Calculated properties

compound & symmetry & method & remark & energy of mixing from Sc6P2As3Sb and Y6P2As3Sb in the C2/m structure [meV/atom] \\
\hline
monoclinic ScY$_5$P$_2$As$_3$Sb & Cm & r2SCAN+SOC & doubtful: it includes the strain energy of another functional's geometry & 24.62 \\